Simulation summary

According to AM05, a neutral Mg vacancy in MgYPd2 in P4/mmm (32-atom cell) has a density of states within about 0.4 eV of the Fermi level of 0.425 states/eV per atom.